Relaxed structures from a DFT study of AlI3 adsorbed on Al-terminated Al3Ta(110) precovered with 7.2 Br per nm²

They can include metastable forms and reference structures, such as a clean host or a free molecule. Learned potentials proposed many of the starting structures, and made any amorphous part.

A slab (Al67Br10I3Ta18), relaxed in rev-vdW-DF2 with the first 48 atoms held:
98
Lattice="10.8783 0 0 -2.7196 12.8247 0 0 0 27.5" pbc="T T F"
Al 1.36 2.138 6
Al 4.079 2.138 6
Al 6.799 2.138 6
Al 9.518 2.138 6
Al -1.36 6.412 6
Al 1.36 6.412 6
Al 4.079 6.412 6
Al 6.799 6.412 6
Al -1.36 10.687 6
Al 1.36 10.687 6
Al 4.079 10.687 6
Al 6.799 10.687 6
Al 0 0 7.36
Ta 2.72 0 7.36
Al 5.439 0 7.36
Ta 8.159 0 7.36
Ta 0 4.275 7.36
Al 2.72 4.275 7.36
Ta 5.439 4.275 7.36
Al 8.159 4.275 7.36
Al 0 8.55 7.36
Ta 2.72 8.55 7.36
Al 5.439 8.55 7.36
Ta 8.159 8.55 7.36
Al 1.36 2.138 8.72
Al 4.079 2.138 8.72
Al 6.799 2.138 8.72
Al 9.518 2.138 8.72
Al -1.36 6.412 8.72
Al 1.36 6.412 8.72
Al 4.079 6.412 8.72
Al 6.799 6.412 8.72
Al -1.36 10.687 8.72
Al 1.36 10.687 8.72
Al 4.079 10.687 8.72
Al 6.799 10.687 8.72
Ta 0 0 10.079
Al 2.72 0 10.079
Ta 5.439 0 10.079
Al 8.159 0 10.079
Al 0 4.275 10.079
Ta 2.72 4.275 10.079
Al 5.439 4.275 10.079
Ta 8.159 4.275 10.079
Ta 0 8.55 10.079
Al 2.72 8.55 10.079
Ta 5.439 8.55 10.079
Al 8.159 8.55 10.079
Al 1.356 2.148 11.4
Al 4.09 2.135 11.427
Al 6.83 2.105 11.443
Al -1.342 6.421 11.43
Al 6.793 6.401 11.406
Al -1.387 10.695 11.424
Al 1.346 10.705 11.417
Al 4.05 10.686 11.423
Al 6.753 10.668 11.399
Al 1.39 6.453 11.452
Al 9.521 2.11 11.603
Al 4.075 6.423 11.591
Ta 2.675 0.012 12.724
Ta 8.133 8.541 12.714
Ta 2.681 8.638 12.741
Ta 5.386 12.736 12.749
Ta 5.465 4.242 12.777
Ta 0.038 4.305 12.795
Al 8.174 4.261 12.942
Al 5.415 8.552 12.878
Al 2.685 12.807 12.929
Al 8.132 12.774 12.943
Al 2.752 4.307 12.975
Al -0.027 8.594 12.984
Al 1.311 2.096 14.052
Al 3.991 2.062 14.134
Al 6.703 2.172 14.132
Al 1.25 6.389 14.15
Al 6.781 6.441 14.075
Al 9.448 6.521 14.138
Al 6.818 10.615 14.088
Al 1.268 10.728 14.134
Al -1.399 10.685 14.156
Al 4.043 10.701 14.227
Al 9.899 3.482 15.083
Br 8.634 1.075 15.236
Al 4.623 5.044 15.204
Br 3.158 7.473 15.199
Br 5.326 1.724 16.232
Br -0.172 7.033 16.228
Br 5.662 10.187 16.207
Br 2.271 10.989 16.309
Br 6.314 6.432 16.505
Br 1.107 1.748 16.671
Br 3.197 4.537 16.966
I -1.492 10.473 16.974
Br 8.995 3.969 17.132
Al -1.805 12.741 18.278
I 9.482 0.019 19.209
I 2.906 0.221 19.747

A slab (Al67Br10I3Ta18), relaxed in rev-vdW-DF2 with the first 48 atoms held:
98
Lattice="10.8783 0 0 -2.7196 12.8247 0 0 0 27.5" pbc="T T F"
Al 1.36 2.138 6
Al 4.079 2.138 6
Al 6.799 2.138 6
Al 9.518 2.138 6
Al -1.36 6.412 6
Al 1.36 6.412 6
Al 4.079 6.412 6
Al 6.799 6.412 6
Al -1.36 10.687 6
Al 1.36 10.687 6
Al 4.079 10.687 6
Al 6.799 10.687 6
Al 0 0 7.36
Ta 2.72 0 7.36
Al 5.439 0 7.36
Ta 8.159 0 7.36
Ta 0 4.275 7.36
Al 2.72 4.275 7.36
Ta 5.439 4.275 7.36
Al 8.159 4.275 7.36
Al 0 8.55 7.36
Ta 2.72 8.55 7.36
Al 5.439 8.55 7.36
Ta 8.159 8.55 7.36
Al 1.36 2.138 8.72
Al 4.079 2.138 8.72
Al 6.799 2.138 8.72
Al 9.518 2.138 8.72
Al -1.36 6.412 8.72
Al 1.36 6.412 8.72
Al 4.079 6.412 8.72
Al 6.799 6.412 8.72
Al -1.36 10.687 8.72
Al 1.36 10.687 8.72
Al 4.079 10.687 8.72
Al 6.799 10.687 8.72
Ta 0 0 10.079
Al 2.72 0 10.079
Ta 5.439 0 10.079
Al 8.159 0 10.079
Al 0 4.275 10.079
Ta 2.72 4.275 10.079
Al 5.439 4.275 10.079
Ta 8.159 4.275 10.079
Ta 0 8.55 10.079
Al 2.72 8.55 10.079
Ta 5.439 8.55 10.079
Al 8.159 8.55 10.079
Al 4.071 2.139 11.418
Al 6.805 2.138 11.419
Al -1.354 6.448 11.388
Al 1.36 6.418 11.367
Al 4.075 6.381 11.408
Al 6.8 6.412 11.426
Al -1.351 10.688 11.416
Al 6.788 10.684 11.417
Al 1.351 2.185 11.581
Al 9.521 2.19 11.585
Al 1.376 10.644 11.577
Al 4.073 10.629 11.594
Ta 5.445 4.273 12.748
Ta -0.006 4.413 12.675
Ta 2.721 8.405 12.707
Ta 8.156 8.551 12.732
Ta -0.003 12.822 12.85
Al 10.872 0.005 12.91
Al 2.707 4.279 12.927
Al 8.163 4.294 12.947
Al 0.012 8.569 12.889
Al 2.717 12.812 12.906
Ta 5.433 12.823 12.853
Al 5.438 8.52 12.954
Al 1.345 6.419 14.048
Al 4.093 2.215 14.099
Al 6.78 2.22 14.097
Al 4.106 6.375 14.13
Al 9.5 6.448 14.075
Al -1.384 10.603 14.099
Al 6.81 10.601 14.094
Al 6.803 6.415 14.159
Al 1.634 1.137 14.991
Al 9.221 1.146 14.998
Br -0.008 3.133 15.017
Al 1.064 11.697 15.005
Al 4.36 11.678 14.998
Br 2.696 9.693 15.052
Br 0.007 6.713 16.2
Br 3.135 2.446 16.467
Br 7.719 2.492 16.464
Br 5.864 10.334 16.462
Br -0.465 10.407 16.489
Br -0.025 0.31 16.738
Br 3.48 6.227 16.68
Br 2.723 12.536 16.738
I 7.309 6.619 16.949
Al 5.167 6.19 18.403
I 5.281 3.934 19.476
I 4.757 8.173 19.868

A slab (Al67Br10I3Ta18), relaxed in rev-vdW-DF2 with the first 48 atoms held:
98
Lattice="10.8783 0 0 -2.7196 12.8247 0 0 0 27.5" pbc="T T F"
Al 1.36 2.138 6
Al 4.079 2.138 6
Al 6.799 2.138 6
Al 9.518 2.138 6
Al -1.36 6.412 6
Al 1.36 6.412 6
Al 4.079 6.412 6
Al 6.799 6.412 6
Al -1.36 10.687 6
Al 1.36 10.687 6
Al 4.079 10.687 6
Al 6.799 10.687 6
Al 0 0 7.36
Ta 2.72 0 7.36
Al 5.439 0 7.36
Ta 8.159 0 7.36
Ta 0 4.275 7.36
Al 2.72 4.275 7.36
Ta 5.439 4.275 7.36
Al 8.159 4.275 7.36
Al 0 8.55 7.36
Ta 2.72 8.55 7.36
Al 5.439 8.55 7.36
Ta 8.159 8.55 7.36
Al 1.36 2.138 8.72
Al 4.079 2.138 8.72
Al 6.799 2.138 8.72
Al 9.518 2.138 8.72
Al -1.36 6.412 8.72
Al 1.36 6.412 8.72
Al 4.079 6.412 8.72
Al 6.799 6.412 8.72
Al -1.36 10.687 8.72
Al 1.36 10.687 8.72
Al 4.079 10.687 8.72
Al 6.799 10.687 8.72
Ta 0 0 10.079
Al 2.72 0 10.079
Ta 5.439 0 10.079
Al 8.159 0 10.079
Al 0 4.275 10.079
Ta 2.72 4.275 10.079
Al 5.439 4.275 10.079
Ta 8.159 4.275 10.079
Ta 0 8.55 10.079
Al 2.72 8.55 10.079
Ta 5.439 8.55 10.079
Al 8.159 8.55 10.079
Al 4.072 2.155 11.424
Al 6.814 2.16 11.433
Al 1.367 6.386 11.406
Al 4.078 6.396 11.432
Al 6.787 6.433 11.41
Al -1.355 10.697 11.413
Al 6.789 10.698 11.416
Al 1.351 2.151 11.454
Al 9.529 2.154 11.47
Al -1.355 6.424 11.454
Al 1.353 10.641 11.59
Al 4.081 10.649 11.58
Ta 5.442 4.299 12.717
Ta 2.722 8.421 12.705
Ta 8.146 8.577 12.716
Ta 2.721 0.036 12.758
Ta 8.159 0.037 12.771
Ta 0.003 4.271 12.751
Al 2.723 4.286 12.924
Al 5.428 8.547 12.939
Al 2.722 12.809 12.884
Al 0.001 0.036 13.003
Al 8.167 4.295 12.978
Al -0.008 8.534 12.955
Al 4.112 2.188 14.116
Al 6.78 2.189 14.128
Al 1.309 6.38 14.118
Al 6.836 6.418 14.106
Al -1.354 10.68 14.088
Al 6.795 10.681 14.086
Al 1.365 2.17 14.237
Al 9.51 6.414 14.241
Al 9.513 2.163 14.291
Al 4.099 6.397 14.28
Br 2.713 9.84 15.016
Al 1.014 11.9 15.036
Al 4.431 11.892 15.037
Br 2.98 2.623 16.245
Br 7.871 2.898 16.221
Br -0.094 0.821 16.341
Br 2.419 6.157 16.257
Br 5.85 6.753 16.278
Br -1.26 6.828 16.536
Br -0.521 10.622 16.476
Br 5.958 10.582 16.472
Br 2.743 12.746 16.713
Al -0.097 1.445 18.814
I -0.004 3.949 18.789
I 1.998 0.29 19.604
I 8.602 0.427 19.561

A slab (Al67Br10I3Ta18), relaxed in rev-vdW-DF2 with the first 48 atoms held:
98
Lattice="10.8783 0 0 -2.7196 12.8247 0 0 0 27.5" pbc="T T F"
Al 1.36 2.138 6
Al 4.079 2.138 6
Al 6.799 2.138 6
Al 9.518 2.138 6
Al -1.36 6.412 6
Al 1.36 6.412 6
Al 4.079 6.412 6
Al 6.799 6.412 6
Al -1.36 10.687 6
Al 1.36 10.687 6
Al 4.079 10.687 6
Al 6.799 10.687 6
Al 0 0 7.36
Ta 2.72 0 7.36
Al 5.439 0 7.36
Ta 8.159 0 7.36
Ta 0 4.275 7.36
Al 2.72 4.275 7.36
Ta 5.439 4.275 7.36
Al 8.159 4.275 7.36
Al 0 8.55 7.36
Ta 2.72 8.55 7.36
Al 5.439 8.55 7.36
Ta 8.159 8.55 7.36
Al 1.36 2.138 8.72
Al 4.079 2.138 8.72
Al 6.799 2.138 8.72
Al 9.518 2.138 8.72
Al -1.36 6.412 8.72
Al 1.36 6.412 8.72
Al 4.079 6.412 8.72
Al 6.799 6.412 8.72
Al -1.36 10.687 8.72
Al 1.36 10.687 8.72
Al 4.079 10.687 8.72
Al 6.799 10.687 8.72
Ta 0 0 10.079
Al 2.72 0 10.079
Ta 5.439 0 10.079
Al 8.159 0 10.079
Al 0 4.275 10.079
Ta 2.72 4.275 10.079
Al 5.439 4.275 10.079
Ta 8.159 4.275 10.079
Ta 0 8.55 10.079
Al 2.72 8.55 10.079
Ta 5.439 8.55 10.079
Al 8.159 8.55 10.079
Al 4.065 2.161 11.43
Al 6.81 2.157 11.425
Al 1.363 6.391 11.423
Al 4.086 6.405 11.394
Al 9.514 6.418 11.418
Al -1.343 10.691 11.411
Al 6.787 10.697 11.409
Al 1.349 2.146 11.469
Al 9.531 2.143 11.462
Al 6.796 6.435 11.451
Al 1.363 10.647 11.592
Al 4.074 10.658 11.582
Ta 5.448 4.305 12.718
Ta 2.727 8.429 12.697
Ta 8.158 8.583 12.736
Ta 2.727 0.039 12.764
Ta 8.154 0.04 12.757
Ta -0.005 4.272 12.756
Al 8.159 4.294 12.949
Al 5.442 8.562 12.937
Al 2.719 12.816 12.877
Al 0.001 0.044 12.976
Al 2.719 4.298 12.958
Al 0.003 8.551 12.97
Al 4.107 2.182 14.127
Al 6.773 2.181 14.121
Al -1.32 6.403 14.109
Al 4.07 6.407 14.09
Al -1.358 10.713 14.086
Al 6.789 10.717 14.083
Al 1.352 6.387 14.178
Al 1.389 2.174 14.293
Al 9.498 2.175 14.286
Al 6.803 6.425 14.296
Br 2.749 9.852 15.019
Al 1.015 11.882 15.025
Al 4.42 11.905 15.025
Br 0.018 1.253 16.191
Br 3.121 2.93 16.239
Br 7.711 2.743 16.285
Br 8.534 6.316 16.284
Br 5.101 6.799 16.25
Br -0.556 10.644 16.497
Br 6.016 10.736 16.519
Br 1.365 6.893 16.612
Br 2.69 12.74 16.713
I -0.438 4.049 18.949
Al 1.175 5.968 19.012
I 3.544 5.326 19.547
I 0.318 8.102 20.025

A slab (Al67Br10I3Ta18), relaxed in rev-vdW-DF2 with the first 48 atoms held:
98
Lattice="10.8783 0 0 -2.7196 12.8247 0 0 0 27.5" pbc="T T F"
Al 1.36 2.138 6
Al 4.079 2.138 6
Al 6.799 2.138 6
Al 9.518 2.138 6
Al -1.36 6.412 6
Al 1.36 6.412 6
Al 4.079 6.412 6
Al 6.799 6.412 6
Al -1.36 10.687 6
Al 1.36 10.687 6
Al 4.079 10.687 6
Al 6.799 10.687 6
Al 0 0 7.36
Ta 2.72 0 7.36
Al 5.439 0 7.36
Ta 8.159 0 7.36
Ta 0 4.275 7.36
Al 2.72 4.275 7.36
Ta 5.439 4.275 7.36
Al 8.159 4.275 7.36
Al 0 8.55 7.36
Ta 2.72 8.55 7.36
Al 5.439 8.55 7.36
Ta 8.159 8.55 7.36
Al 1.36 2.138 8.72
Al 4.079 2.138 8.72
Al 6.799 2.138 8.72
Al 9.518 2.138 8.72
Al -1.36 6.412 8.72
Al 1.36 6.412 8.72
Al 4.079 6.412 8.72
Al 6.799 6.412 8.72
Al -1.36 10.687 8.72
Al 1.36 10.687 8.72
Al 4.079 10.687 8.72
Al 6.799 10.687 8.72
Ta 0 0 10.079
Al 2.72 0 10.079
Ta 5.439 0 10.079
Al 8.159 0 10.079
Al 0 4.275 10.079
Ta 2.72 4.275 10.079
Al 5.439 4.275 10.079
Ta 8.159 4.275 10.079
Ta 0 8.55 10.079
Al 2.72 8.55 10.079
Ta 5.439 8.55 10.079
Al 8.159 8.55 10.079
Al 1.346 2.151 11.447
Al 4.072 2.154 11.422
Al 6.809 2.156 11.426
Al 9.528 2.15 11.448
Al -1.348 6.412 11.403
Al 1.36 6.386 11.427
Al 4.071 6.398 11.405
Al -1.348 10.707 11.407
Al 6.792 10.7 11.41
Al 6.799 6.436 11.455
Al 4.085 10.649 11.584
Al 1.361 10.663 11.572
Ta 2.722 0.055 12.741
Ta 5.436 4.292 12.712
Ta 2.722 8.451 12.694
Ta 8.153 0.032 12.75
Ta 8.172 8.614 12.753
Al -0.004 0.021 12.935
Al 5.442 0.007 12.874
Ta -0.01 4.243 12.867
Al 2.72 4.279 12.934
Al 8.139 4.284 12.958
Al 0.014 8.601 12.966
Al 5.452 8.555 12.993
Al 9.394 6.518 14
Al 4.112 2.212 14.12
Al 6.761 2.2 14.12
Al 4.158 6.395 14.106
Al 1.456 6.49 14.14
Al 6.798 10.712 14.091
Al -1.348 10.751 14.091
Al 9.448 2.076 14.237
Al 6.802 6.382 14.235
Al 1.4 2.074 14.257
Br 2.703 9.88 15.018
Al 4.424 11.899 15.019
Al 1.012 11.987 15.025
Br -0.238 5.15 15.629
Br -0.045 1.382 16.213
Br 3.157 2.72 16.295
Br 7.675 2.838 16.262
Br 2.964 6.353 16.263
Br 6.011 10.741 16.524
Br -0.624 10.975 16.532
Br 2.748 12.752 16.712
I 6.667 6.671 16.95
Br -0.363 7.773 17.961
Al 8.681 6.731 18.878
I 9.153 4.33 19.442
I 7.434 8.112 20.55

A slab (Al66Br10Ta18), relaxed in rev-vdW-DF2 with the first 48 atoms held:
94
Lattice="10.8783 0 0 -2.7196 12.8247 0 0 0 27.5" pbc="T T F"
Al 1.36 2.138 6
Al 4.079 2.138 6
Al 6.799 2.138 6
Al 9.518 2.138 6
Al -1.36 6.412 6
Al 1.36 6.412 6
Al 4.079 6.412 6
Al 6.799 6.412 6
Al -1.36 10.687 6
Al 1.36 10.687 6
Al 4.079 10.687 6
Al 6.799 10.687 6
Al 0 0 7.36
Ta 2.72 0 7.36
Al 5.439 0 7.36
Ta 8.159 0 7.36
Ta 0 4.275 7.36
Al 2.72 4.275 7.36
Ta 5.439 4.275 7.36
Al 8.159 4.275 7.36
Al 0 8.55 7.36
Ta 2.72 8.55 7.36
Al 5.439 8.55 7.36
Ta 8.159 8.55 7.36
Al 1.36 2.138 8.72
Al 4.079 2.138 8.72
Al 6.799 2.138 8.72
Al 9.518 2.138 8.72
Al -1.36 6.412 8.72
Al 1.36 6.412 8.72
Al 4.079 6.412 8.72
Al 6.799 6.412 8.72
Al -1.36 10.687 8.72
Al 1.36 10.687 8.72
Al 4.079 10.687 8.72
Al 6.799 10.687 8.72
Ta 0 0 10.079
Al 2.72 0 10.079
Ta 5.439 0 10.079
Al 8.159 0 10.079
Al 0 4.275 10.079
Ta 2.72 4.275 10.079
Al 5.439 4.275 10.079
Ta 8.159 4.275 10.079
Ta 0 8.55 10.079
Al 2.72 8.55 10.079
Ta 5.439 8.55 10.079
Al 8.159 8.55 10.079
Al 4.069 2.139 11.413
Al 6.808 2.138 11.413
Al -1.356 6.45 11.406
Al 1.362 6.419 11.383
Al 4.076 6.391 11.394
Al 6.798 6.42 11.416
Al -1.35 10.685 11.415
Al 6.79 10.685 11.415
Al 1.348 2.184 11.581
Al 9.526 2.188 11.585
Al 1.373 10.636 11.585
Al 4.071 10.634 11.587
Ta 5.446 4.275 12.707
Ta -0.005 4.415 12.681
Ta 2.728 8.409 12.72
Ta 8.154 8.554 12.75
Al -0.001 0.013 12.912
Al 2.71 4.262 12.929
Al 8.165 4.275 12.949
Al 0.012 8.54 12.903
Al 5.436 8.525 12.912
Ta 0 12.821 12.856
Al 2.721 12.816 12.908
Ta 5.439 12.822 12.856
Al 4.112 2.22 14.087
Al 6.777 2.224 14.085
Al 1.356 6.402 14.089
Al 4.105 6.37 14.098
Al 6.81 6.405 14.134
Al 9.499 6.435 14.123
Al -1.376 10.607 14.096
Al 6.81 10.604 14.094
Al 1.653 1.159 14.991
Al 9.225 1.158 14.994
Br -0.004 3.13 15.015
Al 1.07 11.694 15.003
Al 4.369 11.689 15.002
Br 2.721 9.695 15.069
Br 5.424 6.541 16.291
Br 0.028 6.655 16.273
Br 3.159 2.538 16.456
Br 7.72 2.529 16.465
Br -0.457 10.399 16.487
Br 5.893 10.382 16.485
Br 0 0.334 16.745
Br 2.719 12.557 16.738
